Simulation summary

Calculations on Ti(CH3)* → Ti* + CH3* on the Al-terminated (110) surface of Al3Ti with RPBE//rev-vdW-DF2 (remark: this method puts whole depositions too far uphill) yield an energy of reaction with all species adsorbed separately of 0.47 eV.

Calculations on a pair made of a N vacancy defect and N-site C in β-Si3N4 (charge state +1, total spin 1/2, N sites with CN = 3 (avg. N–Si 1.74 Å) and CN = 3 (avg. 1.74 Å), point group ≈ C1) with HSE06 (remark: this charge is never the stable one) yield a total spin population on the C atoms of 0.78 electrons, a total spin population on the N atoms of 0.17 electrons and a total spin population on the Si atoms of 0.05 electrons.

Calculations on hafnium-doped wurtzite Al0.75Sc0.25N (6.25% of the cation sites) with 2.08% compensating cation vacancies ((0001) film, 0% biaxial strain, one Al32Sc12Hf3N48 SQS, single-domain) with PBEsol (remark: not checked against measurements) yield a piezoelectric stress coefficient e33 of 2.93 C/m2, a piezoelectric stress coefficient e31 of -0.71 C/m2, a piezoelectric stress coefficient e15 of -0.22 C/m2 and an effective piezoelectric stress coefficient e31,f of a clamped film of -2.64 C/m2.

With HSE06 on r2SCAN geometries, we obtain for an intrinsic stacking fault parallel to (111) in randomly alloyed cubic (zinc-blende) In0.75Al0.25P (local composition same as the bulk alloy (unsegregated)) (remark: the same calculation in r2SCAN missed its lab check) a stacking fault energy of 16.4 mJ/m².

Calculations on a substrate-free HfO2 film 6 cation layers thick, cut parallel to the (100) plane of the monoclinic P21/c crystal (adsorbate: O as peroxide, atoms added per face per cell: 1, cell area: 27 Å²) with r2SCAN+rVV10 (remark: not checked against measurements; rough) yield a triplet–singlet energy difference (positive when the singlet is lower) of 3.3 eV.

Calculations on an In atom (neighbours O at 2.12, 2.14, 2.16, 2.16 and 2.22 Å; nearest metal Zn at 3.05 Å; 2.89 Å from the defect) at interstitial H (charge +1; as a hydroxyl; nearest metals Zn at 2.6 Å, Ga at 2.7 Å, Zn at 2.8 Å, Zn at 2.8 Å and In at 2.9 Å) in amorphous indium gallium zinc oxide with an atomic ratio of In:Ga:Zn = 5:1:6 with HSE06 on r2SCAN geometries (remark: such values missed their lab check, which had only other elements; a learned potential made the glass) yield a ¹¹⁵In C_Q of 258 MHz and an electric-field-gradient (EFG) asymmetry η of 0.72.

With scalar-relativistic r2SCAN, we obtain for a pair of neutral He and Cr atoms in vacuum (lowest state found, V(r)/(Z_1Z_2e²/4πε_0r)) (remark: not checked against measurements) a Coulomb screening function at an internuclear distance of 1.2 Å of 0.00966, a Coulomb screening function at an internuclear distance of 1.3 Å of 0.00682, a Coulomb screening function at an internuclear distance of 1.4 Å of 0.00486, a Coulomb screening function at an internuclear distance of 1.5 Å of 0.00353, a Coulomb screening function at an internuclear distance of 1.6 Å of 0.00264 and a Coulomb screening function at an internuclear distance of 1.8 Å of 0.00162.

Calculations on the gas-phase reaction SeH(CF3) → Se + CHF3 with r2SCAN-D4//ωB97M-V (remark: not checked against measurements; the products need a change of spin) yield an enthalpy of activation at 298 K (one step) of 256.3 kJ mol⁻¹.